Computed values

## As6 Ba1 Ca3 Sr2 in R32, no. 155
DFT-PBEsol results
formation energy: -1.07 eV per atom